Simulation summary

Within r²SCAN, La4Rh2Au5 (P2/m) is found to have a field gradient Vzz (Rh) of -12.8 ×10²¹ V/m² and a field gradient's asymmetry (Rh) of 0.99.
Pb4Bi2Te7 (R-3m) was studied in r2SCAN+rVV10, where its field gradient Vzz (Bi) equals -0.27 ×10²¹ V/m², its field gradient's asymmetry (Bi) equals 0.00, its quadrupole coupling size (Bi) equals 2.75 MHz and its highest NQR line (Bi) equals 0.459 MHz.
Y2PdZn (P4/mmm) was studied in r²SCAN, where its field gradient Vzz (Y) equals 2.21 ×10²¹ V/m², its field gradient's asymmetry (Y) equals 0.23, its field gradient Vzz (Pd) equals 2.54 ×10²¹ V/m², its field gradient's asymmetry (Pd) equals 0.00, its quadrupole coupling size (Pd) equals 40.6 MHz and its highest NQR line (Pd) equals 12.2 MHz.
CaScNpO6 (P-31c) was studied in r²SCAN, where its field gradient Vzz (Ca) equals 0.45 ×10²¹ V/m², its field gradient's asymmetry (Ca) equals 0.00, its quadrupole coupling size (Ca) equals 0.449 MHz, its highest NQR line (Ca) equals 0.096 MHz, its field gradient Vzz (Sc) equals 2.57 ×10²¹ V/m² and its field gradient's asymmetry (Sc) equals 0.00.
Within r²SCAN, SrAu3Al2 (Pnma) is found to have a field gradient Vzz (Sr) of 3.85 ×10²¹ V/m², a field gradient's asymmetry (Sr) of 0.52, a quadrupole coupling size (Sr) of 28.4 MHz, a highest NQR line (Sr) of 4.62 MHz, a field gradient Vzz (Al) of -1.10 ×10²¹ V/m² and a field gradient's asymmetry (Al) of 0.82.
Within r2SCAN+U, PbBiPuO6 (P-31c) is found to have a field gradient Vzz (O) of -4.66 ×10²¹ V/m², a field gradient's asymmetry (O) of 0.70, a quadrupole coupling size (O) of 2.89 MHz and a highest NQR line (O) of 0.803 MHz.
BaSrLaWO6 (P-1) was studied in r2SCAN+U, where its field gradient Vzz (Ba) equals 5.82 ×10²¹ V/m², its field gradient's asymmetry (Ba) equals 0.94, its quadrupole coupling size (Ba) equals 33.2 MHz, its highest NQR line (Ba) equals 18.9 MHz, its field gradient Vzz (Sr) equals -7.01 ×10²¹ V/m² and its field gradient's asymmetry (Sr) equals 0.21.
Within r²SCAN, MnCN2 (R-3m) is found to have a field gradient Vzz (Mn) of 1.85 ×10²¹ V/m², a field gradient's asymmetry (Mn) of 0.00, a quadrupole coupling size (Mn) of 14.8 MHz, a highest NQR line (Mn) of 4.43 MHz, a field gradient Vzz (C) of -3.91 ×10²¹ V/m² and a field gradient's asymmetry (C) of 0.00.
Ca3EuN2I2 (Pm) was studied in r²SCAN, where its field gradient Vzz (Eu) equals 6.62 ×10²¹ V/m², its field gradient's asymmetry (Eu) equals 0.15, its quadrupole coupling size (Eu) equals 145 MHz and its highest NQR line (Eu) equals 43.2 MHz.
Within r²SCAN, VPt8 (I4/mmm) is found to have a field gradient Vzz (V) of -1.13 ×10²¹ V/m², a field gradient's asymmetry (V) of 0.00, a quadrupole coupling size (V) of 1.42 MHz and a highest NQR line (V) of 0.305 MHz.
Within r2SCAN+rVV10, Ca2Ag2US6 (C2/m) is found to have a field gradient Vzz (Ag) of -9.67 ×10²¹ V/m², a field gradient's asymmetry (Ag) of 0.63, a field gradient Vzz (Ca) of 1.19 ×10²¹ V/m², a field gradient's asymmetry (Ca) of 0.55, a quadrupole coupling size (Ca) of 1.17 MHz and a highest NQR line (Ca) of 0.243 MHz.
Within r2SCAN+U, La2CoPdO6 (P21/c) is found to have a field gradient Vzz (La) of -11.4 ×10²¹ V/m², a field gradient's asymmetry (La) of 0.42, a quadrupole coupling size (La) of 57.0 MHz, a highest NQR line (La) of 12.0 MHz, a field gradient Vzz (Co) of 8.70 ×10²¹ V/m² and a field gradient's asymmetry (Co) of 0.26.
Na4Zn2SnGe (Amm2) was studied in r²SCAN, where its field gradient Vzz (Ge) equals -0.94 ×10²¹ V/m², its field gradient's asymmetry (Ge) equals 0.48, its quadrupole coupling size (Ge) equals 4.47 MHz and its highest NQR line (Ge) equals 0.731 MHz.
Within r2SCAN+rVV10, KEuVSe4 (P21/m) is found to have a field gradient Vzz (K) of 0.49 ×10²¹ V/m², a field gradient's asymmetry (K) of 0.74, a quadrupole coupling size (K) of 0.717 MHz, a highest NQR line (K) of 0.390 MHz, a field gradient Vzz (Eu) of 7.32 ×10²¹ V/m² and a field gradient's asymmetry (Eu) of 0.70.
Ti2IrPdAl2 (P-6m2) was studied in r²SCAN, where its field gradient Vzz (Ti) equals -1.41 ×10²¹ V/m², its field gradient's asymmetry (Ti) equals 0.00, its quadrupole coupling size (Ti) equals 8.44 MHz, its highest NQR line (Ti) equals 1.81 MHz, its field gradient Vzz (Pd) equals 8.72 ×10²¹ V/m² and its field gradient's asymmetry (Pd) equals 0.00.
SrTiV2O8 (C2/c) was studied in r²SCAN, where its field gradient Vzz (Sr) equals -4.80 ×10²¹ V/m², its field gradient's asymmetry (Sr) equals 0.23, its quadrupole coupling size (Sr) equals 35.4 MHz, its highest NQR line (Sr) equals 5.87 MHz, its field gradient Vzz (Ti) equals -2.55 ×10²¹ V/m² and its field gradient's asymmetry (Ti) equals 0.52.
Y4MgAg5 (P4/mmm) was studied in r²SCAN, where its field gradient Vzz (Mg) equals -0.23 ×10²¹ V/m², its field gradient's asymmetry (Mg) equals 0.00, its quadrupole coupling size (Mg) equals 1.10 MHz and its highest NQR line (Mg) equals 0.330 MHz.
Within r2SCAN+rVV10, AcThTe6 (Amm2) is found to have a field gradient Vzz (Ac) of 0.67 ×10²¹ V/m², a field gradient's asymmetry (Ac) of 0.69, a field gradient Vzz (Th) of -13.7 ×10²¹ V/m², a field gradient's asymmetry (Th) of 0.01, a quadrupole coupling size (Th) of 1027 MHz and a highest NQR line (Th) of 308 MHz.
Y3Rh9B2As (P-3m1) was studied in r²SCAN, where its field gradient Vzz (B) equals 0.00 ×10²¹ V/m², its field gradient Vzz (As) equals -0.60 ×10²¹ V/m², its field gradient's asymmetry (As) equals 0.00, its quadrupole coupling size (As) equals 4.52 MHz and its highest NQR line (As) equals 2.26 MHz.
Within r²SCAN, YMn2PN (Cmcm) is found to have a field gradient Vzz (P) of -1.33 ×10²¹ V/m², a field gradient's asymmetry (P) of 0.07, a field gradient Vzz (N) of -1.14 ×10²¹ V/m², a field gradient's asymmetry (N) of 0.27, a quadrupole coupling size (N) of 0.566 MHz and a highest NQR line (N) of 0.462 MHz.
Within r²SCAN, Ca2EuRuO6 (Pc) is found to have a field gradient Vzz (Ru) of -1.89 ×10²¹ V/m², a field gradient's asymmetry (Ru) of 0.75, a quadrupole coupling size (Ru) of 21.1 MHz and a highest NQR line (Ru) of 5.81 MHz.
Within r2SCAN+rVV10, Tl2AgAlCl6 (P-3m1) is found to have a field gradient Vzz (Tl) of 1.07 ×10²¹ V/m², a field gradient's asymmetry (Tl) of 0.00, a field gradient Vzz (Ag) of -3.05 ×10²¹ V/m², a field gradient's asymmetry (Ag) of 0.00, a field gradient Vzz (Al) of 0.10 ×10²¹ V/m² and a field gradient's asymmetry (Al) of 0.00.
SrMgPdSi2 (I-4m2) was studied in r²SCAN, where its field gradient Vzz (Sr) equals 2.03 ×10²¹ V/m², its field gradient's asymmetry (Sr) equals 0.00, its quadrupole coupling size (Sr) equals 14.9 MHz, its highest NQR line (Sr) equals 2.49 MHz, its field gradient Vzz (Mg) equals -0.34 ×10²¹ V/m² and its field gradient's asymmetry (Mg) equals 0.00.
Within r2SCAN+rVV10, Rb2LiGeBr5 (Cmc21) is found to have a field gradient Vzz (Li) of 0.111 ×10²¹ V/m², a field gradient's asymmetry (Li) of 0.25, a quadrupole coupling size (Li) of 0.107 MHz, a highest NQR line (Li) of 0.054 MHz, a field gradient Vzz (Ge) of -5.49 ×10²¹ V/m² and a field gradient's asymmetry (Ge) of 0.24.
NbIr (P21/m) was studied in r²SCAN, where its field gradient Vzz (Nb) equals -2.12 ×10²¹ V/m², its field gradient's asymmetry (Nb) equals 0.77, its quadrupole coupling size (Nb) equals 16.4 MHz and its highest NQR line (Nb) equals 2.60 MHz.
Within r²SCAN, YAl4Sn (F-43m) is found to have a field gradient Vzz (Y) of 0.00 ×10²¹ V/m², a field gradient Vzz (Al) of -0.07 ×10²¹ V/m², a field gradient's asymmetry (Al) of 0.00, a quadrupole coupling size (Al) of 0.257 MHz, a highest NQR line (Al) of 0.077 MHz and a field gradient Vzz (Sn) of 0.00 ×10²¹ V/m².
CaCu2Ga5 (Immm) was studied in r²SCAN, where its field gradient Vzz (Ca) equals 1.45 ×10²¹ V/m², its field gradient's asymmetry (Ca) equals 0.32, its quadrupole coupling size (Ca) equals 1.43 MHz, its highest NQR line (Ca) equals 0.303 MHz, its field gradient Vzz (Cu) equals 1.36 ×10²¹ V/m² and its field gradient's asymmetry (Cu) equals 0.48.
HfTiMoZn (P4mm) was studied in r²SCAN, where its field gradient Vzz (Hf) equals 5.36 ×10²¹ V/m², its field gradient's asymmetry (Hf) equals 0.00, its quadrupole coupling size (Hf) equals 437 MHz, its highest NQR line (Hf) equals 93.6 MHz, its field gradient Vzz (Ti) equals 1.36 ×10²¹ V/m² and its field gradient's asymmetry (Ti) equals 0.00.
RbGaMo2O8 (P-3m1) was studied in r²SCAN, where its field gradient Vzz (Rb) equals -4.33 ×10²¹ V/m², its field gradient's asymmetry (Rb) equals 0.00, its quadrupole coupling size (Rb) equals 14.0 MHz, its highest NQR line (Rb) equals 6.99 MHz, its field gradient Vzz (Ga) equals -0.41 ×10²¹ V/m² and its field gradient's asymmetry (Ga) equals 0.00.
Tl4Y3BiTe8 (R-3m) was studied in r2SCAN+rVV10, where its field gradient Vzz (Y) equals 0.192 ×10²¹ V/m², its field gradient's asymmetry (Y) equals 0.21, its field gradient Vzz (Bi) equals -8.74 ×10²¹ V/m², its field gradient's asymmetry (Bi) equals 0.00, its quadrupole coupling size (Bi) equals 89.2 MHz and its highest NQR line (Bi) equals 14.9 MHz.
CaSc5Zn6 (Immm) was studied in r²SCAN, where its field gradient Vzz (Ca) equals -0.58 ×10²¹ V/m², its field gradient's asymmetry (Ca) equals 0.66, its quadrupole coupling size (Ca) equals 0.577 MHz and its highest NQR line (Ca) equals 0.118 MHz.
Within r²SCAN, Ag3NiSb3S8 (R-3m) is found to have a field gradient Vzz (Sb) of 5.35 ×10²¹ V/m², a field gradient's asymmetry (Sb) of 0.51, a quadrupole coupling size (Sb) of 70.2 MHz and a highest NQR line (Sb) of 20.1 MHz.